Calculated properties

With r²SCAN, we obtain for an O atom (bonded to 2 Ga and 1 Zn; 3.94 Å from the defect) at an O vacancy holding two H (charge 0; as two H on metals; the missing O was bonded to 2 In and 1 Zn; nearest metals In at 2.0 Å, In at 2.1 Å, Zn at 2.2 Å, Ga at 2.9 Å and Zn at 3.3 Å) in amorphous InGaZnO4 (cooled at 3 K/ps) (remark: not checked against measurements; a learned potential made the glass; with the core hole its sign may differ) an initial-state O 1s core-level binding energy shift relative to the O average in the defect-free film of -0.30 eV and an initial-state O 1s core-level shift (CLS) from the same atom's binding energy in the pristine structure of 0.04 eV.